According to r2SCAN, N_O point defect close to the interface of amorphous HfO2 on amorphous InGaZn4O7 (distance from interface 1 into the amorphous InGaZn4O7: 0.5 Å) (remark: one site in one model; the glass itself may hold the carrier; the defect moves or rebonds away from this site; its depth differs with its charge; the same calculation in HSE06 missed its lab check) has a (+5/+3) charge transition level above the a-InGaZn4O7 VBM of 0.51 eV.